third transition state in the aqueous cleavage of the Si-Si bond of Si(SiH3)F2-SiH3 (a cluster model of silicon) by F⁻ with NH4⁺, 3 further explicit waters, etchant at 1 mol/L, its parts already together, associative path; at this point: 2 H transfers / B3LYP-D4/C-PCM / length of the Si–Si bond to the leaving group 5.906 Å / unsigned wavenumber of the imaginary mode 684 cm^-1
bare Si(100) slab with p(2×2) buckled dimer rows, etch step CCl4(g) → CCl (on 3 Si) + 3 Cl (each on 1 Si), with the surface's Si-Si parted (CCl4 breaking its C-Cl bond), surface area of 1.18 nm² per cell / transition-state theory on HSE06-D3(BJ)//r²SCAN+rVV10 (remark: not checked against measurements) / log10 of the reaction rate per free site (s⁻¹) from the gas at 1 Torr and 600 °C 3.8 / lg k from the beginning of the path, k in s⁻¹, at 25 °C 11.3 / lg k from the beginning of the path, k in s⁻¹, at 250 °C 11.8 / lg k from the beginning of the path, k in s⁻¹, at 600 °C 12.0
amorphous In-Ga-Zn oxide (In:Ga:Zn = 1:3:6), H atom (of a hydroxyl; nearest O at 0.974 and 2.01 Å; its O has Zn at 2.04 Å (which has 5 O), Zn at 2.05 Å (4 O), Ga at 2.11 Å (5 O)) at interstitial H (charge -1; as a hydroxyl; nearest metals Zn at 2.5 Å, Zn at 2.6 Å, Zn at 2.7 Å, Ga at 2.8 Å and Ga at 2.8 Å) / HSE06 on r²SCAN geometries (remark: such values missed their lab check, which had only other elements; a learned potential made the glass; metals trap two of the electrons, and in HSE06 such forms are almost never as stable as charge +1) / quadrupolar coupling C_Q(²H) 0.272 MHz / quadrupolar asymmetry parameter ηQ 0.02
the reaction BF3* → BF2* + F* on Mo(111) / optB88-vdW//rev-vdW-DF2 (remark: not checked against measurements) / reaction energy with each species adsorbed separately 0.18 eV
Ca-doped tetragonal (P42/nmc) HfO2 with Ca on 3.12% of cation sites and compensating vacancies on 1.56% of O sites, in-plane lattice fixed to the polar phase's (001) plane at -2% biaxial strain, most stable orientation of this phase, one Hf31CaO63 special quasirandom structure / r²SCAN+rVV10 (remark: not checked against measurements) / minimum pseudocubic lattice parameter 4.921 Å / intermediate pseudocubic lattice parameter 5.101 Å / pseudocubic long-axis length 5.131 Å
Zn-Zr co-doped wurtzite GaN with 12.5% Zn and 12.5% Zr on the cation sites, stress-free, single Ga36Zn6Zr6N48 special quasirandom structure, lowest-barrier path found without constraints for polarization reversal in 48 formula units / r²SCAN+rVV10 / transition-state cell volume normalised by the number of cation sites 24.24 Å^3 / axial ratio c/a at the transition state 1.617 / theoretical band gap (at the transition state) 1.61 eV
α-quartz SiO2 in P3221, silicon-site iridium (Ir_Si), M_tot = 1 μ_B at q = -2, M_tot = 2 μ_B at q = -3, metastable state at q = -2 / r2SCAN meta-GGA (remark: the spin is unsure; a lower electronic state was found; an unsure charge correction; such barriers missed their lab check, and real ones can be far lower) / height of the crossing point above the initial-state minimum in the configuration coordinate diagram, electron capture at q = -2 0.09 eV / Marcus barrier height for electron trapping at the defect with charge -2 0.06 eV
aqueous ligand substitution [MoO3(OH)]⁻ + H2O2 → [MoO2(O2)(OH)]⁻ + H2O, ligand, in any protonation state: peroxide / r²SCAN-D4/SMD//B3LYP-D4 with 12 explicit outer waters (remark: not checked against measurements, and ωB97M-V/SMD's mean absolute error on binding constants is 1.8 log units) / log K value for the reaction at 25 °C 2.9
(110)-oriented SrTiO3/LaAlO3 perovskite superlattice, 3 and 1 cation planes in turn, stress-free, space group Pmma, pseudocubic axes a ≤ b, single domain at 0 K and fixed strain / r²SCAN+rVV10 with PBEsol's Born charges and ε∞ (remark: this method missed its lab check; omits the quantum motion that keeps real SrTiO3 non-polar) / min. principal dielectric constant (static) 71.4 / second-largest eigenvalue of the total (electronic + ionic) dielectric tensor 91.2 / highest principal value of the static permittivity tensor 153
hydrogenated a-SiC containing 42 atom % H (Si40C44H60 supercell), reaction Si-C + H2O → Si-OH + H-C of one molecule with one Si-C bond, local geometry of one 1.92 Å bond selected for an energetically low transition state: target Si linked to 1 H and 3 C, outgoing C to 4 Si with back bonds at 82°, 110° and 130° to the reacting bond / transition-state theory on r²SCAN+rVV10 (remark: not checked against measurements; the glass is a bond-switching model; may be several orders of magnitude too high; rough, as the saddle's unstable mode wasn't resolved; no tunnelling or back reaction) / intrinsic rate constant at 25 °C with the molecule in place at the bond (log10 of the value in s⁻¹) -3.8 / log10 per-bond rate (s⁻¹, equilibrated with 1 bar of gas, 25 °C) -12.4
gas-phase dissociative ionization e⁻ + GaH2(OMe) → GaH(OMe)⁺ + H + 2 e⁻ / ωB97M-V//ωB97X-D3(BJ) (remark: not checked against measurements) / 0 K thermochemical limit for the reaction 10.42 eV
gas-phase reaction RuCp2 + Si(CH3)(OSiH3)3 → Ru(CH3)Cp + Si(OSiH3)3(cyclo[CHCHCHCHCH]), second reactant: a molecular model of a methyl; surface modeled: a low-k organosilicate / ωB97M-V//ωB97X-D3(BJ) (remark: not checked against measurements; the saddle lies below the separated products; another of the model's groups binds in the highest saddle, which may lie too low; part of the path wasn't followed, so the barrier may be higher) / Δ‡H at 298 K (singlet PES, referenced to separated reactants) 324.5 kJ/mol